Crystal  Space group  Case  Theory  Remark  Result
Hf8Cr  I4/mmm  -  DFT (r2SCAN)  -  density of states within about 0.2 eV of the Fermi level 1.403 states/eV per atom
GeH3Cl  Cmc2_1  -2% equibiaxial strain in (001)  HLE17  -  electron effective mass 0.75 m_e
Na2TlNbO4  I-42m  (110) biaxial strain, ε∥ = +2%, ε⊥ = 0  DFT-LDA  -  theoretical band gap 3.4 eV
MgVPO6  Cm  -  DFT (PBEsol)  doubtful  hole mass (harmonic mean over directions) 5.683 m_e
BaAgCrTe3  P2_1/m  ferromagnetic configuration  HSE03  -  magnetic moment 0.5 μB/atom
C10H2F2O2S2  C2/c  -  rVV10  -  bulk modulus 13 GPa
CaAg2S2  P-3m1  at 20 gigapascals  evGW@r2SCAN  -  onset of strong absorption (10 per μm) 4.084 eV; reflectance at 589 nm 21.27 %; refractive index at 589 nm 2.712; extinction coefficient at 589 nm 0.000; refractive index at 193 nm 2.715; extinction coefficient at 193 nm 1.702
Al5InP2As4  P3m1  -  DFT (r2SCAN)  -  hole mass (harmonic mean over directions) 0.314 m_e